| crystal | case | method | remark | infrared band strength per cell for out-of-plane polarisation [km/mol] |
|---|---|---|---|---|
| hydroxylated α-cristobalite SiO2(101) (single silanols, 4.9 OH/nm²) | band of the umbrella of CH3 bonded to O (one mode per cell) at the reacting site after the step O-HfCl3* + MeOH → O-HfCl2(OMe)* + HCl (earlier: HfCl4 binds at O-H and loses Cl as HCl), computational cell 1.6 nm² in area | GGA-PBEsol | not checked against measurements; the product may have lower forms | 0.9 |